DFT results

With PBEsol, we obtain for Ti substituting for Zr in Be17Zr2 (R-3m) (1 in 4) a D(E) averaged from about 0.4 eV below to about 0.4 eV above E_F of 0.172 states/eV per atom.

Calculations on P at the N position (site 1 of 6) in Al₃B₄N₆As (R3m) (with 16.7% phosphorus) with r2SCAN yield an a-axis lattice constant of 3.033 angstrom, a c-axis length of 52.01 angstrom, a mean dopant–nearest-neighbour distance of 1.907 angstrom and a change in average atomic volume of 10.10 %.

With HSE06, we obtain for Co₂P₂O₇ (010) (P2₁/c) (14.5-Å-thick slab) (remark: not the ground state) a largest local spin magnetic moment μ_spin of 2.723 μB.

With rVV10, we obtain for PdF4 (Cmce) an E_f of -1.2 eV per atom.

Calculations on a neutral Sn vacancy (next to 2 Ag, 1 Au and 3 Pd) in Pd2AuAgSn4 (P2/m) (32-atom cell) with PBEsol yield a D(E) averaged from about 0.4 eV below to about 0.4 eV above E_F of 0.418 states/eV per atom.

With PET-OMAD-S (machine-learned potential), we obtain for a neutral Pd-on-Sc antisite defect (4-fold site) in Sc₆PdSi₂ (P31m) (27-atom supercell, elemental reference states) a formation enthalpy of -0.9 eV.

With r2SCAN, we obtain for Cd₃Zn₂Se₂Te₃ (100) (Imm2) (4.3-Å-thick slab) a theoretical smallest direct gap of 2.059 eV.

Calculations on Au at the Pd position in VPd₁₂ (Im-3) (site fraction 1/24) with WC yield a D(E) averaged from about 0.4 eV below to about 0.4 eV above E_F of 1.240 states/eV per atom.

With HSE06, we obtain for Sn substituting for Ge (site 1 of 2) in Ba4Ge2O (P21/m) (1 in 8) a substitutional energy of -0.4 eV.

With r²SCAN+SOC, we obtain for Ac₂S₂Te (11-20) (P-3m1) (9.7-Å-thick slab) an electron affinity χ of 2.3 eV.

Calculations on a neutral Ba-site vacancy in Ba₂In₂O₅ (Pmm2) (36-atom simulation cell) with PBEsol+D3(BJ) (remark: doubtful: the moment doesn't fit the electron count, so bands are partly filled on this k-mesh) yield a net spin magnetization integrated over the cell of 1.556 μB and a largest local spin magnetic moment μ_spin of 0.301 μB.

With mTASK, we obtain for AgSbS₂ (001) (P2/c) (16.2-Å-thick slab) an electron affinity χ of 3.2 eV.

Calculations on a two-dimensional crystal of ordered WS₁.₅Te₀.₅ (C2/m) (1-layer) with HSE06+D3(BJ) yield a theoretical smallest direct gap of 2.092 eV.

Calculations on GdCuCd (10-10) (P-62m) (6.4-Å-thick slab) with HSE06 yield a theoretical VBM–CBM gap of 0.0 eV.

Calculations on CoCuAgAl₂ (Cmcm) with r2SCAN yield a cell volume per atom of 14 Å³ per atom.

Calculations on VIrGa (10-10) (P-62m) (12.4-Å-thick slab) with r²SCAN+rVV10 (remark: doubtful: the cells may be in different spin or electronic states, so their differences needn't come from the stated change) yield a surface formation energy of 2.8 J/m2.